Computed values

crystal, symmetry, system, theory, DFT-RPBE N2 dissociation barrier starting from the gas-phase molecule [eV], dissociation barrier of adsorbed N2 (RPBE) [eV], adsorption energy of intact N2 (RPBE) [eV], "final-state energy EFS for N2 dissociation (adjacent fragments, RPBE) [eV]"
HfZr, P-6m2, (0001) surface, RPBE, 0.02, 0.77, -2.83, -4.99